Simulation summary

Q: What does G0W0 from r²SCAN give for the zirconium tin oxide Zr3SnO8 (space group No. 3)?
A: The computed band gap by G0W0 is 5.68 eV.

Q: What does DD-r²SCANH with spin-orbit coupling give for Ga2GeO5 (space group No. 63)?
A: The computed band gap is 5.96 eV.

Q: What does PBEsol give for CeB2C2 (space group No. 127)?
A: The density is 5.86 g/cm³, the energy above competing phases is -20 meV/atom and the states at Fermi level is 0.92 per eV per atom.

Task: estimate the r²SCAN result for the strontium platinum phosphide Sr3PtP4 (space group No. 71).
Answer: density 4.95 g/cm³, cohesive energy 4.19 eV/atom and states at Fermi level 0.18 per eV per atom

Task: estimate the r²SCAN result for a (11-21)-oriented surface of Nb-Al compound NbAl2 (space group No. 194).
Answer: surface energy 1.57 J/m2

Q: What does r²SCAN+U give for the hafnium vanadium oxide HfV3O9 (space group No. 9)?
A: The free energy of adsorbed OH is -0.89 eV.

Q: What does r²SCAN+rVV10 give for the GaCsS2-mC16(010) surface (space group No. 15)?
A: The semilocal electron affinity is 1.25 eV and the semilocal ionisation energy is 5.04 eV.

Q: What does r²SCAN+rVV10 give for the (110) surface of SnSi3 (space group P-4m2)?
A: The ionization potential is 4.86 eV.

Q: What does r²SCAN give for the hafnium nitride Hf2N (space group No. 58)?
A: The magnetic moment is 0.00 μB/atom.

Task: estimate the r²SCAN result for the molybdenum manganese rhodium silicide MoMn16Rh15Si16 (space group No. 8).
Answer: formation energy -0.67 eV/atom

Q: What does LDA give for the (111) surface of PrSn3 (space group Pm-3m)?
A: The work function is 4.08 eV.

Task: estimate the r²SCAN+rVV10 result for the ThOSe(100) surface (space group No. 129).
Answer: semilocal ionisation energy 4.38 eV and semilocal electron affinity 3.21 eV

Q: What does r²SCAN+rVV10 give for fcc Rb?
A: The magnetic moment is 0.00 μB/atom.

Task: estimate the r²SCAN result for the zirconium palladium antimonide ZrPdSb (space group No. 216) (face: (1 0 0)).
Answer: surface energy of the lowest termination of (100) 0.78 J/m² and work function of the lowest termination of (100) 4.19 eV

Q: What does r²SCAN give for the SnTi3C2 MAX phase(10-12) surface?
A: The work function is 3.45 eV.

Task: estimate the r²SCAN result for the palladium thallium hydride Pd3TlH (space group No. 221).
Answer: volume 13.7 Å³/atom